Calculated properties

Pb2HfSnO6 (P4/m) was studied in MACE-MPA-0 (machine-learned potential), where its formation energy equals -2.12 eV per atom.

Within PBEsol, Mg1 O4 Pt1 Ti1 (Imma) (+2% strain along [001], no Poisson relaxation) is found to have an elastic strain energy of 2.197 meV atom⁻¹ and a σ (uniaxial, tension positive) of 3.375 GPa.

Al1 In1 Mg1 O4 (R3m) was studied in HSE06+D4, where its theoretical bandgap equals 4.06 eV.

Within PET-OMAD-S (machine-learned potential), Ag1 Se1 (Cccm) is found to have an energy per atom referenced to the C2/c structure of 41.54 meV atom⁻¹.

Within PBEsol, Mg2TlInI8 (Cmmm) (remark: doubtful: the gap is so narrow that the bands may be crossed or inverted) is found to have a theoretical bandgap of 0.11 eV.

A 2D sheet of Ga1 In1 S2 (uniaxial strain of +1.5% in the sheet plane, transverse to the shortest primitive vector) was studied in PBE (remark: doubtful), where its electron affinity χ equals 4.22 eV.

Eu3 Ga3 Sn4 (I-43d) was studied in PBE+U, where its formation energy equals -0.47 eV per atom.

Within HSE06@PBE, Ba1 O6 Sn1 Zr2 (P4/mmm) is found to have a theoretical lowest direct bandgap of 4.289 eV.